Calculated properties

formula & space group & method & result \\
\hline
Al1 S4 Sc1 Zn1 & Imma, #74 & r2SCAN & minimum zinc–sulfur bond distance d$_{min}$ 2.33 Å; minimum aluminum–sulfur bond distance d$_{min}$ 2.44 Å; minimum scandium–sulfur bond distance d$_{min}$ 2.54 Å \\
Ca3 Y5 & P4/mmm, #123 & r2SCAN & closest Y–Y contact distance 3.53 Å; closest Ca–Ca contact distance 3.73 Å \\
Ni1 Sr2 & Pnma, #62 & r2SCAN+rVV10 & closest Ni–Ni contact distance 2.29 Å; minimum strontium–nickel bond distance d$_{min}$ 2.97 Å \\
ammonium hexafluorotitanate & P$\bar{3}$m1, #164 & r2SCAN+rVV10 & minimum nitrogen–hydrogen bond distance d$_{min}$ 1.02 Å; minimum titanium–fluorine bond distance d$_{min}$ 1.88 Å \\
Ge1 Pd1 Pt2 & C2/m, #12 & r2SCAN & minimum palladium–germanium bond distance d$_{min}$ 2.44 Å; minimum platinum–germanium bond distance d$_{min}$ 2.49 Å \\
Ag1 Au1 Mg4 Pt2 & R$\bar{3}$m, #166 & r2SCAN & minimum magnesium–gold bond distance d$_{min}$ 2.76 Å; minimum magnesium–platinum bond distance d$_{min}$ 2.76 Å; minimum magnesium–silver bond distance d$_{min}$ 2.78 Å \\
Ir4 Ni3 V2 & C2/m, #12 & r2SCAN & closest Ni–Ni contact distance 2.55 Å; closest Ir–Ir contact distance 2.56 Å; minimum nickel–iridium bond distance d$_{min}$ 2.56 Å; minimum vanadium–iridium bond distance d$_{min}$ 2.57 Å \\
Al1 Nb3 Ru4 & P4/mmm, #123 & r2SCAN & minimum ruthenium–aluminum bond distance d$_{min}$ 2.65 Å; minimum niobium–ruthenium bond distance d$_{min}$ 2.68 Å \\
La2Rh2In3 & C2/m & r2SCAN & minimum rhodium–indium bond distance d$_{min}$ 2.78 Å; minimum lanthanum–rhodium bond distance d$_{min}$ 2.81 Å \\
Ag1 Cr1 S4 Ti1 & P2$_{1}$/m, #11 & r2SCAN & minimum chromium–sulfur bond distance d$_{min}$ 2.37 Å; minimum titanium–sulfur bond distance d$_{min}$ 2.41 Å; minimum silver–sulfur bond distance d$_{min}$ 2.59 Å \\
C$_{8}$H$_{8}$O & P2$_{1}$/c, #14 & r2SCAN+rVV10 & minimum carbon–hydrogen bond distance d$_{min}$ 1.08 Å; minimum carbon–oxygen bond distance d$_{min}$ 1.23 Å; closest C–C contact distance 1.39 Å \\
Bi1 Cu1 F8 Na2 & P$\bar{1}$, #2 & r2SCAN+U & minimum copper–fluorine bond distance d$_{min}$ 1.86 Å; minimum bismuth–fluorine bond distance d$_{min}$ 2.15 Å; minimum sodium–fluorine bond distance d$_{min}$ 2.28 Å \\
Zr4GeTe4 & C2/m & r2SCAN+rVV10 & minimum zirconium–germanium bond distance d$_{min}$ 2.59 Å; minimum zirconium–tellurium bond distance d$_{min}$ 2.91 Å \\
HfTa2Nb2 & R-3m & r2SCAN & closest Nb–Nb contact distance 2.68 Å; minimum tantalum–niobium bond distance d$_{min}$ 2.85 Å; minimum hafnium–niobium bond distance d$_{min}$ 2.94 Å \\
Br6 Np1 Sr1 & R$\bar{3}$, #148 & r2SCAN+U & minimum neptunium–bromine bond distance d$_{min}$ 2.77 Å; minimum strontium–bromine bond distance d$_{min}$ 3.07 Å \\
Mn1 Mo1 Pt14 & P4/mmm, #123 & r2SCAN & minimum molybdenum–platinum bond distance d$_{min}$ 2.74 Å; closest Pt–Pt contact distance 2.74 Å; minimum manganese–platinum bond distance d$_{min}$ 2.75 Å \\